Simulation summary

1. Pd2CuSn (space group Pmma): r²SCAN imaginary dielectric function ε_2 (interband only) at 3 eV 9.1, imaginary dielectric function ε_2 (interband only) at 5 eV 7.3
2. PdBiSb (space group F-43m): r²SCAN+rVV10 imaginary dielectric function ε_2 (interband only) at 0.5 eV 165, imaginary dielectric function ε_2 (interband only) at 0.75 eV 121, imaginary dielectric function ε_2 (interband only) at 1 eV 83, imaginary dielectric function ε_2 (interband only) at 1.25 eV 39, imaginary dielectric function ε_2 (interband only) at 1.5 eV 29, imaginary dielectric function ε_2 (interband only) at 2 eV 21
3. Pt2InAl (space group P6_3/mmc): r²SCAN imaginary dielectric function ε_2 (interband only) at 0.5 eV 20, imaginary dielectric function ε_2 (interband only) at 0.75 eV 22, imaginary dielectric function ε_2 (interband only) at 1 eV 11, imaginary dielectric function ε_2 (interband only) at 1.25 eV 15, imaginary dielectric function ε_2 (interband only) at 1.5 eV 19, imaginary dielectric function ε_2 (interband only) at 2 eV 19
4. Ti3RuRh2 (space group P4/mmm): r²SCAN imaginary dielectric function ε_2 (interband only) at 0.5 eV 59, imaginary dielectric function ε_2 (interband only) at 0.75 eV 30, imaginary dielectric function ε_2 (interband only) at 1 eV 21, imaginary dielectric function ε_2 (interband only) at 1.25 eV 20, imaginary dielectric function ε_2 (interband only) at 1.5 eV 19, imaginary dielectric function ε_2 (interband only) at 2 eV 18
5. Zr4Cu2In5 (space group P2/m): r²SCAN imaginary dielectric function ε_2 (interband only) at 0.5 eV 55, imaginary dielectric function ε_2 (interband only) at 0.75 eV 32, imaginary dielectric function ε_2 (interband only) at 1 eV 25, imaginary dielectric function ε_2 (interband only) at 1.25 eV 24, imaginary dielectric function ε_2 (interband only) at 1.5 eV 25, imaginary dielectric function ε_2 (interband only) at 2 eV 23
6. Ba3ScIn4 (space group P4/mmm): r²SCAN imaginary dielectric function ε_2 (interband only) at 0.5 eV 59, imaginary dielectric function ε_2 (interband only) at 0.75 eV 34, imaginary dielectric function ε_2 (interband only) at 1 eV 26, imaginary dielectric function ε_2 (interband only) at 1.25 eV 20, imaginary dielectric function ε_2 (interband only) at 1.5 eV 21, imaginary dielectric function ε_2 (interband only) at 2 eV 12
7. ScCoSn3 (space group Cmmm): r²SCAN imaginary dielectric function ε_2 (interband only) at 3 eV 17, imaginary dielectric function ε_2 (interband only) at 5 eV 9.3
8. La2PtAu3Ge4 (space group P-4m2): r²SCAN imaginary dielectric function ε_2 (interband only) at 0.5 eV 66, imaginary dielectric function ε_2 (interband only) at 0.75 eV 39, imaginary dielectric function ε_2 (interband only) at 1 eV 27, imaginary dielectric function ε_2 (interband only) at 1.25 eV 18, imaginary dielectric function ε_2 (interband only) at 1.5 eV 19, imaginary dielectric function ε_2 (interband only) at 2 eV 19
9. Ca2Pt4Si3As (space group P-4m2): r²SCAN imaginary dielectric function ε_2 (interband only) at 0.5 eV 65, imaginary dielectric function ε_2 (interband only) at 0.75 eV 46, imaginary dielectric function ε_2 (interband only) at 1 eV 37, imaginary dielectric function ε_2 (interband only) at 1.25 eV 32, imaginary dielectric function ε_2 (interband only) at 1.5 eV 23, imaginary dielectric function ε_2 (interband only) at 2 eV 13
10. Ti2MoGa (space group P4/mmm): r²SCAN imaginary dielectric function ε_2 (interband only) at 0.5 eV 55, imaginary dielectric function ε_2 (interband only) at 0.75 eV 29, imaginary dielectric function ε_2 (interband only) at 1 eV 23, imaginary dielectric function ε_2 (interband only) at 1.25 eV 22, imaginary dielectric function ε_2 (interband only) at 1.5 eV 26, imaginary dielectric function ε_2 (interband only) at 2 eV 26
11. Ba2TiNbO6 (space group Fm-3m): r²SCAN+U imaginary dielectric function ε_2 (interband only) at 0.5 eV 0.65, imaginary dielectric function ε_2 (interband only) at 0.75 eV 0.18, imaginary dielectric function ε_2 (interband only) at 1 eV 0.07, imaginary dielectric function ε_2 (interband only) at 1.25 eV 0.03, imaginary dielectric function ε_2 (interband only) at 1.5 eV 0.04, imaginary dielectric function ε_2 (interband only) at 2 eV 0.05
12. Zr3NbZn2 (space group Cmmm): r²SCAN imaginary dielectric function ε_2 (interband only) at 0.5 eV 111, imaginary dielectric function ε_2 (interband only) at 0.75 eV 66, imaginary dielectric function ε_2 (interband only) at 1 eV 37, imaginary dielectric function ε_2 (interband only) at 1.25 eV 27, imaginary dielectric function ε_2 (interband only) at 1.5 eV 22, imaginary dielectric function ε_2 (interband only) at 2 eV 22
13. Cu3Ag (space group C2/m): r²SCAN imaginary dielectric function ε_2 (interband only) at 3 eV 6.3, imaginary dielectric function ε_2 (interband only) at 5 eV 5.0
14. SrIrAl6 (space group P4/mmm): r²SCAN imaginary dielectric function ε_2 (interband only) at 3 eV 13, imaginary dielectric function ε_2 (interband only) at 5 eV 5.8
15. BaSnAs2 (space group I4/mcm): r²SCAN+rVV10 imaginary dielectric function ε_2 (interband only) at 0.5 eV 0.01, imaginary dielectric function ε_2 (interband only) at 0.75 eV 0.00, imaginary dielectric function ε_2 (interband only) at 1 eV 0.10, imaginary dielectric function ε_2 (interband only) at 1.25 eV 0.23, imaginary dielectric function ε_2 (interband only) at 1.5 eV 0.93, imaginary dielectric function ε_2 (interband only) at 2 eV 8.4
16. BaSrCu4 (space group Immm): r²SCAN imaginary dielectric function ε_2 (interband only) at 0.5 eV 45, imaginary dielectric function ε_2 (interband only) at 0.75 eV 37, imaginary dielectric function ε_2 (interband only) at 1 eV 19, imaginary dielectric function ε_2 (interband only) at 1.25 eV 18, imaginary dielectric function ε_2 (interband only) at 1.5 eV 16, imaginary dielectric function ε_2 (interband only) at 2 eV 12
17. LaRuPd2Al4 (space group R-3m): r²SCAN imaginary dielectric function ε_2 (interband only) at 0.5 eV 25, imaginary dielectric function ε_2 (interband only) at 0.75 eV 27, imaginary dielectric function ε_2 (interband only) at 1 eV 32, imaginary dielectric function ε_2 (interband only) at 1.25 eV 21, imaginary dielectric function ε_2 (interband only) at 1.5 eV 19, imaginary dielectric function ε_2 (interband only) at 2 eV 15
18. Mg14GaAl (space group Amm2): r²SCAN imaginary dielectric function ε_2 (interband only) at 0.5 eV 187, imaginary dielectric function ε_2 (interband only) at 0.75 eV 131, imaginary dielectric function ε_2 (interband only) at 1 eV 76, imaginary dielectric function ε_2 (interband only) at 1.25 eV 45, imaginary dielectric function ε_2 (interband only) at 1.5 eV 27, imaginary dielectric function ε_2 (interband only) at 2 eV 11
19. MgPd3B (space group C2): r²SCAN imaginary dielectric function ε_2 (interband only) at 3 eV 12, imaginary dielectric function ε_2 (interband only) at 5 eV 5.4
20. Ca3ZnAl3Si2 (space group P-62m): r²SCAN imaginary dielectric function ε_2 (interband only) at 0.5 eV 25, imaginary dielectric function ε_2 (interband only) at 0.75 eV 14, imaginary dielectric function ε_2 (interband only) at 1 eV 17, imaginary dielectric function ε_2 (interband only) at 1.25 eV 32, imaginary dielectric function ε_2 (interband only) at 1.5 eV 32, imaginary dielectric function ε_2 (interband only) at 2 eV 26
21. ScPd9Zn2 (space group P4/mmm): r²SCAN imaginary dielectric function ε_2 (interband only) at 3 eV 11, imaginary dielectric function ε_2 (interband only) at 5 eV 6.1
22. ZrBeCd (space group Cmcm): r²SCAN imaginary dielectric function ε_2 (interband only) at 3 eV 12, imaginary dielectric function ε_2 (interband only) at 5 eV 6.8
23. Ti5Nb2Mo4 (space group P-1): r²SCAN imaginary dielectric function ε_2 (interband only) at 0.5 eV 137, imaginary dielectric function ε_2 (interband only) at 0.75 eV 79, imaginary dielectric function ε_2 (interband only) at 1 eV 54, imaginary dielectric function ε_2 (interband only) at 1.25 eV 37, imaginary dielectric function ε_2 (interband only) at 1.5 eV 29, imaginary dielectric function ε_2 (interband only) at 2 eV 24
24. NiRhCuAl (space group F-43m): r²SCAN imaginary dielectric function ε_2 (interband only) at 3 eV 10, imaginary dielectric function ε_2 (interband only) at 5 eV 6.5
25. La3Pd8Au (space group R3m): r²SCAN imaginary dielectric function ε_2 (interband only) at 0.5 eV 40, imaginary dielectric function ε_2 (interband only) at 0.75 eV 46, imaginary dielectric function ε_2 (interband only) at 1 eV 29, imaginary dielectric function ε_2 (interband only) at 1.25 eV 30, imaginary dielectric function ε_2 (interband only) at 1.5 eV 31, imaginary dielectric function ε_2 (interband only) at 2 eV 21
26. La2TiIr3Ge4 (space group P-4m2): r²SCAN imaginary dielectric function ε_2 (interband only) at 0.5 eV 54, imaginary dielectric function ε_2 (interband only) at 0.75 eV 35, imaginary dielectric function ε_2 (interband only) at 1 eV 25, imaginary dielectric function ε_2 (interband only) at 1.25 eV 21, imaginary dielectric function ε_2 (interband only) at 1.5 eV 25, imaginary dielectric function ε_2 (interband only) at 2 eV 15
27. YNi2Al10 (space group Cmcm): r²SCAN imaginary dielectric function ε_2 (interband only) at 3 eV 20, imaginary dielectric function ε_2 (interband only) at 5 eV 6.5
28. Y2Rh2Si3 (space group Cmcm): r²SCAN imaginary dielectric function ε_2 (interband only) at 0.5 eV 41, imaginary dielectric function ε_2 (interband only) at 0.75 eV 33, imaginary dielectric function ε_2 (interband only) at 1 eV 36, imaginary dielectric function ε_2 (interband only) at 1.25 eV 28, imaginary dielectric function ε_2 (interband only) at 1.5 eV 23, imaginary dielectric function ε_2 (interband only) at 2 eV 15
29. MgPdAl (space group Imma): r²SCAN imaginary dielectric function ε_2 (interband only) at 3 eV 11, imaginary dielectric function ε_2 (interband only) at 5 eV 5.5
30. CaLa4Te5 (space group I4/m): r²SCAN+rVV10 imaginary dielectric function ε_2 (interband only) at 0.5 eV 22, imaginary dielectric function ε_2 (interband only) at 0.75 eV 6.1, imaginary dielectric function ε_2 (interband only) at 1 eV 3.1, imaginary dielectric function ε_2 (interband only) at 1.25 eV 2.5, imaginary dielectric function ε_2 (interband only) at 1.5 eV 2.4, imaginary dielectric function ε_2 (interband only) at 2 eV 3.2
31. CaCu2AgAl2 (space group Cmmm): r²SCAN imaginary dielectric function ε_2 (interband only) at 3 eV 8.7, imaginary dielectric function ε_2 (interband only) at 5 eV 6.1
32. Ni2Al (space group Pnma): r²SCAN imaginary dielectric function ε_2 (interband only) at 0.5 eV 64, imaginary dielectric function ε_2 (interband only) at 0.75 eV 32, imaginary dielectric function ε_2 (interband only) at 1 eV 24, imaginary dielectric function ε_2 (interband only) at 1.25 eV 20, imaginary dielectric function ε_2 (interband only) at 1.5 eV 17, imaginary dielectric function ε_2 (interband only) at 2 eV 13